Relaxed structures from a DFT study of interstitial O near the interface of SiO2 on the polar faces of 4H-SiC

They can include metastable forms and reference structures, such as a clean host or a free molecule. Learned potentials proposed many of the starting structures, and made any amorphous part.

A periodic cell (C182H16O127Si240, charge -2), relaxed in HSE06:
565
Lattice="10.6704 11.089 0 -11.524 11.089 0 -0.8096 0.6209 25.9901" pbc="T T T"
C 4.058 4.633 0.512
C 3.631 15.723 0.512
C 3.166 7.623 0.636
C 2.74 18.713 0.638
C 0.969 5.299 0.731
C -4.944 6.863 0.712
C 6.154 6.862 0.711
C -2.826 9.032 0.709
C 8.273 9.03 0.711
C -3.561 12.136 0.74
C 7.536 12.135 0.741
C -6.59 12.722 0.656
C 4.507 12.723 0.656
C 0.542 16.389 0.733
C 1.887 2.38 0.771
C -1.083 3.052 0.801
C -1.914 6.067 0.812
C 0.181 8.29 0.81
C -5.793 9.816 0.79
C 5.304 9.816 0.788
C -8.78 10.56 0.772
C 2.317 10.561 0.768
C -0.674 11.203 0.775
C 10.424 11.202 0.779
C 1.46 13.47 0.769
C -1.51 14.142 0.8
C -4.493 14.979 0.787
C 6.604 14.979 0.785
C -2.34 17.157 0.813
C -0.245 19.378 0.815
Si 2.75 5.851 1.183
Si -7.898 13.986 1.246
Si 3.199 13.986 1.246
Si 2.323 16.94 1.185
Si -6.222 8.086 1.345
Si 4.874 8.086 1.343
Si -4.065 10.327 1.283
Si 7.033 10.326 1.282
Si -5.79 16.218 1.305
Si 5.308 16.218 1.305
Si 0.607 3.579 1.397
Si -2.362 4.32 1.4
Si -0.228 6.585 1.444
Si -3.245 7.322 1.358
Si 1.893 8.819 1.354
Si -1.117 9.5 1.387
Si -7.063 11.043 1.374
Si 4.033 11.043 1.371
Si -10.065 11.75 1.395
Si 1.032 11.751 1.392
Si -4.928 13.265 1.362
Si 6.169 13.265 1.361
Si 0.18 14.668 1.398
Si -2.788 15.41 1.4
Si -0.654 17.673 1.448
Si -3.672 18.41 1.359
Si 1.467 19.907 1.357
Si -1.543 20.588 1.389
Si -1.892 12.455 1.509
Si 9.205 12.454 1.511
C 2.75 5.842 3.127
C 2.323 16.931 3.13
C -3.224 7.319 3.235
C -6.221 8.072 3.223
C 4.876 8.072 3.22
C 1.904 8.805 3.234
C -4.065 10.313 3.195
C 7.034 10.312 3.193
C -7.063 11.036 3.248
C 4.035 11.036 3.244
C -4.933 13.24 3.241
C 6.167 13.241 3.24
C -7.905 13.986 3.167
C 3.193 13.987 3.166
C -5.799 16.201 3.2
C 5.299 16.2 3.2
C -3.65 18.408 3.237
C 1.478 19.893 3.239
C 0.619 3.607 3.268
C -2.364 4.356 3.265
C -0.223 6.57 3.291
C -1.099 9.521 3.261
C -10.056 11.756 3.268
C 1.041 11.757 3.264
C -1.924 12.478 3.337
C 9.175 12.476 3.339
C 0.192 14.698 3.269
C -2.79 15.448 3.266
C -0.649 17.66 3.296
C -1.525 20.609 3.265
Si 2.34 4.126 3.829
Si 4.445 6.342 3.831
Si -4.506 8.572 3.843
Si 6.589 8.572 3.842
Si 1.914 15.213 3.831
Si 4.02 17.43 3.832
Si 0.21 1.895 3.929
Si -0.654 4.841 3.894
Si -3.661 5.595 3.861
Si 1.496 7.072 3.856
Si -1.518 7.804 3.893
Si -7.491 9.307 3.874
Si 3.605 9.307 3.871
Si 0.617 10.026 3.888
Si 8.724 10.75 3.906
Si -2.373 10.75 3.905
Si -5.353 11.518 3.87
Si 5.745 11.519 3.864
Si -8.339 12.268 3.865
Si 2.757 12.268 3.863
Si -0.217 12.984 3.928
Si -3.229 13.724 3.894
Si 7.87 13.722 3.896
Si -6.217 14.477 3.851
Si 4.881 14.476 3.851
Si -1.08 15.932 3.9
Si -4.089 16.684 3.861
Si 1.069 18.16 3.86
Si -1.945 18.892 3.896
Si 0.191 21.114 3.888
C 2.342 4.126 5.734
C -3.657 5.596 5.746
C 4.45 6.345 5.729
C 1.492 7.072 5.741
C -4.508 8.566 5.736
C 6.587 8.566 5.735
C 5.749 11.507 5.744
C -6.215 14.471 5.744
C 4.884 14.469 5.745
C 1.916 15.213 5.735
C -4.086 16.687 5.746
C 4.025 17.432 5.729
C 1.066 18.161 5.749
C 0.201 1.895 5.796
C -0.657 4.842 5.761
C -1.515 7.806 5.765
C -7.49 9.304 5.762
C 3.607 9.304 5.754
C 0.62 10.029 5.771
C -2.376 10.755 5.775
C 8.724 10.753 5.78
C -5.355 11.506 5.755
C -8.34 12.262 5.761
C 2.757 12.262 5.755
C -0.228 12.987 5.792
C -3.234 13.726 5.763
C 7.869 13.72 5.769
C -1.083 15.937 5.772
C -1.941 18.895 5.772
C 0.194 21.117 5.776
Si 0.638 3.628 6.384
Si -2.37 4.36 6.375
Si 2.759 5.847 6.391
Si -0.219 6.571 6.364
Si -3.231 7.329 6.37
Si -6.211 8.066 6.377
Si 4.88 8.069 6.379
Si 1.906 8.798 6.396
Si -1.088 9.531 6.406
Si -4.08 10.278 6.405
Si 7.014 10.278 6.399
Si -7.059 11.026 6.396
Si 4.044 11.028 6.383
Si -10.042 11.756 6.408
Si 1.054 11.756 6.412
Si -1.952 12.489 6.38
Si 9.151 12.483 6.389
Si -4.941 13.228 6.381
Si 6.158 13.225 6.38
Si -7.913 13.983 6.392
Si 3.184 13.977 6.396
Si 0.213 14.713 6.39
Si -2.8 15.451 6.376
Si -5.799 16.203 6.366
Si 5.302 16.199 6.366
Si 2.336 16.93 6.389
Si -0.644 17.665 6.376
Si -3.664 18.418 6.367
Si 1.481 19.885 6.394
Si -1.514 20.619 6.403
C -2.367 4.354 8.245
C -0.217 6.566 8.217
C -3.235 7.335 8.236
C -1.96 12.493 8.231
C -2.798 15.451 8.246
C -5.802 16.205 8.242
C 5.298 16.201 8.242
C -0.639 17.67 8.246
C -3.665 18.424 8.236
C 0.644 3.625 8.255
C 2.756 5.845 8.281
C -6.21 8.065 8.264
C 4.883 8.067 8.266
C -9.189 8.796 8.277
C 1.907 8.797 8.268
C -1.087 9.535 8.272
C -4.081 10.281 8.288
C 7.017 10.281 8.284
C -7.062 11.021 8.286
C 4.052 11.026 8.255
C -10.044 11.757 8.29
C 1.052 11.759 8.283
C 9.151 12.479 8.255
C -4.948 13.219 8.257
C 6.156 13.216 8.256
C -7.913 13.976 8.284
C 3.185 13.972 8.286
C 0.218 14.714 8.259
C 2.332 16.929 8.279
C -1.511 20.623 8.28
Si -1.057 3.106 8.849
Si -1.933 6.115 8.825
Si 6.565 14.946 8.836
Si -4.536 14.95 8.837
Si -2.364 17.206 8.825
Si 1.048 5.348 8.914
Si -4.928 6.832 8.893
Si -7.906 7.563 8.917
Si 3.179 7.575 8.943
Si 0.194 8.282 8.893
Si -2.79 9.049 8.929
Si -5.782 9.785 8.927
Si 5.307 9.788 8.925
Si -8.763 10.521 8.916
Si 2.353 10.528 8.904
Si -11.761 11.266 8.908
Si -0.68 11.279 8.901
Si -3.649 12.011 8.919
Si 7.447 12.007 8.917
Si -6.643 12.743 8.941
Si 4.456 12.737 8.943
Si -9.616 13.49 8.926
Si -1.487 14.194 8.851
Si -7.496 15.703 8.922
Si 3.606 15.691 8.923
Si 0.625 16.428 8.916
Si -5.366 17.926 8.894
Si -0.227 19.388 8.901
Si -3.228 20.136 8.904
Si 1.48 13.477 8.951
C -1.045 3.089 10.706
C -1.948 6.104 10.667
C 0.172 8.19 10.723
C 2.438 10.553 10.731
C -0.751 11.347 10.733
C -1.482 14.203 10.706
C -4.546 14.941 10.682
C 6.556 14.936 10.681
C -2.364 17.218 10.668
C 1.052 5.321 10.819
C -4.931 6.829 10.783
C -7.904 7.566 10.817
C 3.184 7.574 10.832
C -2.792 9.048 10.807
C -5.788 9.785 10.825
C 5.331 9.783 10.826
C -8.77 10.521 10.8
C -11.764 11.273 10.795
C -3.667 12.021 10.825
C 7.455 12.012 10.823
C -9.617 13.49 10.826
C 1.476 13.484 10.841
C -7.49 15.697 10.822
C 3.611 15.695 10.822
C 0.623 16.43 10.819
C -5.359 17.923 10.785
C -0.23 19.384 10.786
C -3.221 20.135 10.793
C -6.652 12.74 10.864
C 4.469 12.75 10.867
Si -2.37 4.352 11.089
Si -2.795 15.452 11.09
Si -1.511 1.426 11.45
Si -5.327 5.093 11.384
Si -0.266 6.543 11.388
Si -3.206 7.312 11.388
Si -9.198 8.796 11.414
Si -4.061 10.275 11.442
Si 7.025 10.278 11.438
Si -10.052 11.761 11.404
Si -1.953 12.529 11.447
Si -4.927 13.255 11.447
Si 6.179 13.258 11.449
Si -5.758 16.185 11.385
Si 2.337 16.927 11.448
Si -0.684 17.648 11.392
Si -3.645 18.391 11.384
Si -1.508 20.63 11.39
Si 0.605 3.616 11.455
Si 2.759 5.859 11.454
Si -6.193 8.06 11.459
Si 4.882 8.064 11.467
Si 1.83 8.864 11.479
Si -0.993 9.569 11.456
Si -7.074 10.996 11.476
Si 4.04 11.005 11.475
Si 1.022 11.667 11.463
Si -7.926 13.991 11.496
Si 3.16 13.978 11.501
Si 0.181 14.693 11.46
O 0.624 10.028 12.055
C -2.359 4.331 12.811
C -2.791 15.433 12.812
C -5.279 5.08 13.262
C -0.294 6.532 13.301
C -3.212 7.252 13.286
C -9.221 8.795 13.287
C -4.104 10.288 13.333
C 7.024 10.28 13.326
C -10.052 11.764 13.261
C -5.709 16.169 13.265
C -0.714 17.629 13.289
C -3.618 18.359 13.277
C -1.508 20.648 13.258
C -1.516 1.45 13.424
C 0.563 3.62 13.41
C 2.788 5.831 13.36
C -6.183 8.053 13.399
C 4.937 8.05 13.414
C 1.955 8.71 13.409
C -1.203 9.529 13.367
C -7.088 10.978 13.398
C 4.019 10.984 13.415
C 1.074 11.887 13.353
C -1.947 12.546 13.449
C -4.91 13.269 13.377
C 6.197 13.267 13.38
C 0.124 14.74 13.42
C 2.357 16.951 13.351
C -7.942 13.999 13.455
C 3.171 14.029 13.469
Si -0.905 4.799 13.837
Si -3.463 5.433 13.78
Si 0.617 10.053 13.822
Si -1.335 15.891 13.836
Si -3.89 16.527 13.786
Si -1.927 18.904 13.835
Si -2.744 2.88 13.869
Si -6.543 6.296 13.909
Si 4.551 6.296 13.915
Si 1.428 7.041 13.931
Si -1.529 7.808 13.881
Si -10.481 10.044 13.875
Si 8.727 10.776 13.922
Si -3.166 13.969 13.868
Si 0.993 18.158 13.883
Si 0.219 1.873 13.985
Si 2.252 4.184 14.035
Si -4.436 8.526 13.955
Si 6.668 8.522 13.953
Si -7.542 9.212 14.022
Si -2.399 10.771 13.97
Si -5.366 11.52 13.957
Si 5.735 11.518 13.959
Si -8.366 12.233 13.952
Si 2.735 12.264 13.999
Si -0.2 12.989 14.035
Si -6.177 14.502 13.951
Si 4.924 14.509 13.952
Si 1.819 15.287 14.033
Si 3.574 9.2 14.076
C -2.381 4.4 15.125
C -2.812 15.507 15.126
H 0.836 18.231 15.332
H 1.222 7.007 15.376
O -6.312 6.162 15.543
O 4.796 6.155 15.549
O -1.602 7.892 15.524
O -10.426 10.209 15.523
O 0.676 10.219 15.523
O -1.975 19.034 15.468
O 0.418 1.65 15.649
O -4.127 8.56 15.59
O 7.002 8.558 15.587
O -7.773 8.941 15.646
O -2.424 10.533 15.614
O 8.743 10.513 15.555
O -5.484 11.545 15.579
O 5.66 11.537 15.581
O -8.577 12.117 15.585
O 2.547 12.14 15.638
O -6.017 14.71 15.586
O 5.096 14.723 15.589
O 2.019 4.453 15.663
O 3.418 8.975 15.721
O -0.015 12.766 15.707
O 1.572 15.586 15.655
Si -2.627 9 16.129
Si -3.029 20.09 16.114
H -2.4 4.443 16.209
Si -9.999 11.631 16.205
Si 1.103 11.623 16.206
H -2.828 15.55 16.211
Si -6.335 15.997 16.509
Si 4.759 16.007 16.507
H -0.704 1.758 17.082
Si 2.415 5.132 17.084
O 2.469 6.744 17.095
Si -8.023 8.249 17.102
Si 3.096 8.244 17.135
Si -5.313 11.842 17.136
Si 5.794 11.83 17.142
H -1.109 12.806 17.097
Si 1.977 16.229 17.085
O 2.011 17.845 17.093
O -4.083 12.866 17.329
O 7.023 12.857 17.338
O -7.632 15.655 17.414
O 3.456 15.669 17.405
O -4.831 5.285 17.649
O -5.247 16.357 17.646
O -2.373 8.954 17.706
O -6.642 12.558 17.747
O -2.764 20.032 17.684
O -6.572 8.191 17.797
O -9.878 11.495 17.809
O 1.227 11.481 17.823
O 4.468 12.543 17.755
O 4.532 8.157 17.87
O -5.048 10.414 17.867
O 6.061 10.397 17.863
O -1.076 1.56 17.951
O -1.508 12.63 17.963
O -9.016 9.101 18.061
O 2.084 9.073 18.093
O 1.516 4.594 18.322
O 1.085 15.689 18.326
Si -2.917 13.241 18.379
Si 8.18 13.248 18.387
O -2.392 3.78 18.522
O -2.81 14.864 18.512
Si -5.529 9.074 18.639
O -2.16 6.483 18.724
Si 5.583 9.07 18.661
O -2.572 17.566 18.703
Si -2.721 7.992 18.94
Si -9.617 10.328 18.926
Si 1.481 10.315 18.93
Si -3.123 19.076 18.927
O -4.333 8.074 19.061
Si -6.973 13.313 19.141
Si 4.124 13.309 19.14
O -4.728 19.17 19.063
Si -5.232 5.043 19.237
Si -5.649 16.129 19.237
O -8.534 13.697 19.287
O 2.564 13.7 19.275
O -6.046 14.579 19.425
O 5.05 14.579 19.411
Si -2.418 5.076 19.491
Si -2.833 16.16 19.477
Si 1.887 3.72 19.644
Si 1.46 14.806 19.642
H -6.281 5.938 19.714
O 0.077 10.015 19.671
H -6.693 17.031 19.712
O -0.35 21.12 19.66
O 7.755 12.549 19.786
O -3.358 12.555 19.782
O -6.242 9.559 19.992
O 4.896 9.581 20.018
O -3.895 5.232 20.133
O -4.306 16.322 20.125
O 0.528 3.022 20.183
O -8.586 10.671 20.151
O 2.518 10.656 20.159
O 0.105 14.105 20.184
O -2.055 8.594 20.271
O -6.563 12.26 20.288
O 4.525 12.27 20.301
O -2.451 19.673 20.256
O -1.744 15.942 20.645
O -1.331 4.85 20.659
Si -7.04 10.774 20.665
Si 4.059 10.778 20.675
Si -1.007 9.688 20.815
Si -1.423 20.777 20.813
O 2.436 4.663 20.875
O 2.01 15.748 20.874
Si -0.515 3.601 21.29
O -1.852 10.977 21.311
O 9.246 10.967 21.314
Si 8.253 12.25 21.282
Si -2.849 12.255 21.275
Si -0.94 14.69 21.284
O -1.541 2.451 21.739
O -1.976 13.548 21.732
O 1.054 6.699 21.766
O 0.631 17.786 21.764
O -0.248 9.013 22.081
O -0.657 20.103 22.073
Si 1.656 5.248 22.174
O -6.579 10.689 22.218
O 4.511 10.698 22.233
O -4.171 12.031 22.208
O 6.929 12.028 22.211
Si 1.23 16.333 22.173
O 0.416 4.219 22.485
O -0.013 15.308 22.483
Si 0.194 7.634 22.766
Si -0.227 18.723 22.766
Si -5.472 11.534 23.062
Si 5.627 11.537 23.069
O -1.123 6.786 23.222
O -1.547 17.881 23.223
O 2.536 5.496 23.51
O 2.107 16.585 23.51
O -6.298 12.662 23.842
O 4.81 12.671 23.849
O -2.263 4.458 24.125
O 1.146 7.916 24.051
O -2.69 15.553 24.126
O 0.723 19.007 24.051
O -7.408 14.789 24.24
O 3.686 14.791 24.24
O -1.336 2.032 24.34
O -6.026 5.997 24.323
O -7.165 8.187 24.286
O 3.931 8.185 24.285
O -4.426 8.251 24.302
O 2.373 10.114 24.348
O -4.932 10.655 24.294
O 6.168 10.656 24.298
O -0.001 11.257 24.349
O -1.767 13.124 24.337
O -6.451 17.085 24.324
O -4.853 19.34 24.302
O -8.721 10.116 24.351
O -2.388 10.382 24.356
O -11.098 11.251 24.353
O -8.894 12.669 24.382
O 2.208 12.666 24.378
O -2.813 21.468 24.358
Si -1.505 5.874 24.492
Si -1.93 16.967 24.492
Si -7.846 16.264 24.618
Si 3.249 16.265 24.619
Si -5.783 7.517 24.839
Si 5.314 7.517 24.838
Si -8.659 8.563 24.783
Si 2.436 8.562 24.78
Si -3.785 9.679 24.848
Si 7.313 9.677 24.85
Si -7.442 13.293 24.764
Si 3.656 13.295 24.765
Si -9.598 11.323 24.923
Si 1.499 11.323 24.919
Si -1.466 11.633 24.907
Si 9.632 11.63 24.91
Si -2.297 3.121 25.071
Si -2.726 14.213 25.07
O -0.099 5.665 25.31
O -0.524 16.759 25.311
O -2.545 6.76 25.369
O -4.076 13.235 25.355
O 7.025 13.232 25.356
O -2.968 17.856 25.37
H 0.995 3.008 25.667
H -0.648 8.866 25.706
H -6.634 10.448 25.688
H 4.465 10.447 25.686
H 0.568 14.101 25.666
H -5.273 15.588 25.684
H 5.824 15.589 25.681
H -1.073 19.954 25.711
